Computed values

compound; space group; system; theory; volume per atom [Å3/atom]
Cu2Tl2Se3S; C2; at 4 GPa; GGA-PBEsol; 23